Simulation summary

| formula | case | method | ¹⁷O CQ [MHz] | Voronoi spin population of the atom [electrons] |
|---|---|---|---|---|
| monoclinic HfO2 | N_O defect, charge +2, spin 1/2, on the O site with 3 Hf at a mean 2.08 Å, about C1 symmetry, nucleus: O with 1 N at 1.39 Å and 3 Hf at 2.26 to 2.28 Å, 1.39 Å from the atom with the most spin | r2SCAN on HSE06 geometries | -11.7 | 0.116 |